low-density amorphous InGaZnO₄ (5.53 g/cm³), O atom (bonded to 1 Ga and 3 Zn; 3.87 Å from the defect) at an O vacancy holding two H (charge 0; as two H on metals; the missing O was bonded to 4 In; nearest metals In at 2.1 Å, In at 2.3 Å, In at 2.3 Å, In at 2.5 Å and Zn at 3.5 Å) / HSE06 on r²SCAN geometries (remark: such values missed their lab check; a learned potential made the glass; the structure isn't a minimum in HSE06) / ¹⁷O quadrupole coupling C_Q (eQV_zz/h) 4.28 MHz